Calculated properties

Sr₄Cd₃Se₇ (R3, no. 146) by r2SCAN+rVV10 => net magnetic moment 0.00 μB/atom
Ba2PdHg (Fm-3m) by r2SCAN meta-GGA => net magnetic moment 0.00 μB/atom
Sr₂ZrTiO₆ (P4/mmm, no. 123) by r2SCAN meta-GGA => net magnetic moment 0.00 μB/atom
Nb3Rh4Pd2B6 (P1) by r2SCAN meta-GGA => net magnetic moment 0.00 μB/atom
Ba₂SmTaO₆ (R3̄, no. 148) by r2SCAN meta-GGA (remark: 4f moments left out) => net magnetic moment 0.00 μB/atom
KNaTa₂S₄ (P3̄m1, no. 164) by r2SCAN meta-GGA => net magnetic moment 0.00 μB/atom
Na₄Mg₅Se₅Cl₄ (Pmmn, no. 59) by r2SCAN meta-GGA => net magnetic moment 0.00 μB/atom
Mg2Ga2N (P-3m1) by r2SCAN+rVV10 => net magnetic moment 0.00 μB/atom
K₂Pd(CN)₄ (C2/m, no. 12) by HSE06 hybrid DFT => net magnetic moment 0.00 μB/atom
NaAl₂Ge (I4/mmm, no. 139) by r2SCAN meta-GGA => net magnetic moment 0.00 μB/atom
Pd₂InAl (Fm3̄m, no. 225) by r2SCAN meta-GGA => net magnetic moment 0.00 μB/atom
CsLuS2 (P63/mmc) by HSE06 hybrid DFT => net magnetic moment 0.00 μB/atom
ScSn2TaO6 (R3) by HSE06+D3 => net magnetic moment 0.00 μB/atom
Ba₂TaSbO₆ (R3, no. 146) by r2SCAN meta-GGA => net magnetic moment 0.00 μB/atom
Au₃BSe₃ (R3c, no. 161) by r2SCAN+rVV10 => net magnetic moment 0.00 μB/atom
TlLa₂CuSe₄ (Cmcm, no. 63) by r2SCAN+rVV10 => net magnetic moment 0.00 μB/atom